Calculated properties

formula, method, remark, 0 K thermochemical limit for the reaction [eV]
gas-phase ion-pair formation e⁻ + SbEt2 → SbEt⁻ + C2H5⁺ + e⁻, B2GP-PLYP-D3(BJ)//ωB97X-D3(BJ), not checked against measurements, 9.17